Calculated properties

At the binary-encounter-Bethe (BEB) theory on G0W0 levels//ωB97X-D3(BJ) level, gaseous Ru(EtCp) (name: (ethylcyclopentadienyl)ruthenium) (remark: not checked against measurements) shows a total electron impact ionisation cross-section at 8 eV of 1.13 Å², a total electron impact ionisation cross-section at 10 eV of 2.85 Å², a total electron impact ionisation cross-section at 12 eV of 4.70 Å², a total electron impact ionisation cross-section at 15 eV of 8.15 Å², a total electron impact ionisation cross-section at 20 eV of 13.8 Å² and a total electron impact ionisation cross-section at 30 eV of 21.4 Å².

According to binary-encounter-Bethe (BEB) theory on Hartree-Fock orbitals with an ωB97M-V threshold, gaseous IrCp(vtms)(CO) (name: carbonyl(cyclopentadienyl)(vinyltrimethylsilane)iridium) (remark: not checked against measurements) has a total electron impact ionisation cross-section at 8 eV of 0.116 Å², a total electron impact ionisation cross-section at 10 eV of 0.662 Å², a total electron impact ionisation cross-section at 12 eV of 1.95 Å², a total electron impact ionisation cross-section at 15 eV of 5.09 Å², a total electron impact ionisation cross-section at 20 eV of 12.4 Å² and a total electron impact ionisation cross-section at 30 eV of 23.5 Å².